Calculated properties

MACE-MPA-0+D3(BJ) (machine-learned potential) predicts that GaInO₆Sc₂ (P3̄m1) (1.5 GPa) has a volume per atom of 12 Å³ per atom.
GGA-PBEsol gives AuPt₄ (C2/m) a volume per atom of 15 Å³ per atom.
SevenNet-0 (machine-learned potential) gives GeInSr (C2/m) (remark: without LO-TO splitting) a highest-frequency Γ mode without LO–TO splitting of 128 cm-1.
HSE predicts that GaInNa₂Te₄ (I4̄2m) has a computed smallest direct gap of 1.364 eV and a mh* (harmonic average over directions) of 0.915 m0.
GGA-PBEsol gives La2NiPd (P4/mmm) an incompressibility of 74 GPa.
GGA-PBEsol predicts that Be2HgZn3O6 (P3m1) has a min. optical phonon freq. at Γ (imag. as negative) of 18.57 cm-1.
r²SCAN predicts that AlBiCd₂O₆ (R3) has a volume per atom of 12 Å³ per atom.
r²SCAN gives Ag₂CsF₆Rh (R3̄) (+1.6% [112̄0] uniaxial strain, lateral dimensions fixed) a min. optical phonon freq. at Γ (imag. as negative) of 39.07 cm-1, an average ε∞ of 2.881 and a long-wavelength index of refraction (isotropic average) of 1.697.